[HSE06] oxygen-vacancy–nitrogen complex near the amorphous SiO2/amorphous InGaZnO4 interface (model no. 2), in the amorphous InGaZnO4, 0.5 Å away from interface 1 (remark: one site in one model; the glass itself may hold the carrier; includes a wider rearrangement of the stack; this method missed its lab check): thermodynamic transition level ε(+3/0) relative to the valence band maximum of amorphous InGaZnO4 = 0.97 eV